* As2 Hf2 Si1 Te1 [P-4m2], (001) slab, slab: large: RPBE adsorption energy of atomic hydrogen at the GGA-RPBE level -0.07 eV, ΔE_ads(CO) at the RPBE level -0.48 eV, ΔE_H* − ΔE_CO* from RPBE 0.41 eV
* As1 Cd1 In1 S1 [R3m], (11-20) slab: RPBE (remark: relaxed again to a volume 9% larger than its try's) adsorption energy of atomic hydrogen at the GGA-RPBE level 0.61 eV
* Hf1 Mo1 N1 [P4/nmm], (001) slab: RPBE adsorption energy of atomic hydrogen at the GGA-RPBE level 0.442 eV
* DyPd5Ge [P4/mmm]: RPBE (remark: −0.72 eV on another face) adsorption energy of atomic hydrogen at the GGA-RPBE level -0.27 eV
* Cu2 La1 Sb2 [P4/nmm], (100) slab, slab: large: RPBE adsorption energy of atomic hydrogen at the GGA-RPBE level -0.521 eV
* Ba1 In2 Pd1 Sn1 [I4mm], (112) slab: RPBE adsorption energy of atomic hydrogen at the GGA-RPBE level 0.03 eV, ΔE_ads(OH) at the RPBE level -0.48 eV, ΔE_H* − ΔE_OH* from RPBE 0.51 eV
* Cu1 Gd1 Sn1 [P6₃mc], (10-12) slab: RPBE adsorption energy of atomic hydrogen at the GGA-RPBE level -0.82 eV, adsorption energy of atomic sulfur at the GGA-RPBE level -2.78 eV, ΔE_H* − ΔE_S* (RPBE) 1.95 eV
* As3 Hf2 Si1 [P-4m2], (001) slab: RPBE adsorption energy of atomic hydrogen at the GGA-RPBE level -0.301 eV, ΔE_ads(CO) at the RPBE level -0.42 eV, ΔE_H* − ΔE_CO* from RPBE 0.11 eV
* Li12Cd6In [R-3], (0001) surface: RPBE adsorption energy of atomic hydrogen at the GGA-RPBE level -0.35 eV, ΔE_ads(OH) at the RPBE level -1.91 eV, ΔE_H* − ΔE_OH* from RPBE 1.55 eV
* O1 Si1 Zr3 [Cmcm], (130) slab: RPBE adsorption energy of atomic hydrogen at the GGA-RPBE level -1.227 eV
* Ag2 Si1 Te4 Zn1 [I-42m], (001) slab: RPBE (remark: relaxed again to a volume 9% larger than its try's) adsorption energy of atomic hydrogen at the GGA-RPBE level 0.89 eV
* Li2 Mn4 N3 [P2₁/c], (100) slab: RPBE adsorption energy of atomic hydrogen at the GGA-RPBE level -0.01 eV, ΔE_ads(OH) at the RPBE level -0.62 eV, ΔE_H* − ΔE_OH* from RPBE 0.61 eV
* Sb3 Sc4 Te1 [Cmmm]: RPBE adsorption energy of atomic hydrogen at the GGA-RPBE level 0.48 eV, ΔE_ads(OH) at the RPBE level -0.97 eV, ΔE_H* − ΔE_OH* from RPBE 1.45 eV
* Hf4 N1 [Pm-3m], (111) slab, slab: large: RPBE adsorption energy of atomic hydrogen at the GGA-RPBE level -1.112 eV
* Ag1 Ge1 La3 S7 [P6₃], (10-10) slab: RPBE adsorption energy of atomic hydrogen at the GGA-RPBE level 0.43 eV
* PuNi2Si2 [I4/mmm], (103) surface: RPBE adsorption energy of atomic hydrogen at the GGA-RPBE level -0.31 eV, ΔE_ads(CO) at the RPBE level -1.233 eV, ΔE_H* − ΔE_CO* from RPBE 0.92 eV